DFT results

Formula & Symmetry & Theory & Average volume per atom [Å3/atom] \\
\hline
orthorhombic Ni5CuSb2 & Amm2 & MACE-MPA-0 (machine-learned potential) & 13 \\